| Compound | Symmetry | System | Theory | Result |
|---|---|---|---|---|
| ordered Sc₀.₆In₀.₂Ga₀.₂N(010) surface | Imm2, No. 44 | 6.8 Å slab | HSE06 | E_surf 1.06 J/m^2 |
| ordered ScGa₀.₅Al₀.₅As₂ | Amm2, No. 38 | - | SevenNet-l3i5 (machine-learned potential) | Hill-averaged shear modulus G_H 6.61 GPa; VRH Young's modulus 19.03 GPa; frequency of the highest optical mode at Γ in the computed cell 289.2 cm-1; polycrystalline Poisson's ratio ν (Hill average) 0.439; longitudinal wave velocity of the polycrystalline aggregate 4.004 km/s; isotropic aggregate V_S 1.319 km/s |